First-principles data

formula	space group	theory	formation energy [eV/atom]
RbReN3Cl5	I4/mmm	r2SCAN+rVV10	-0.96
Pd3Te4	#166	r2SCAN+rVV10	-0.33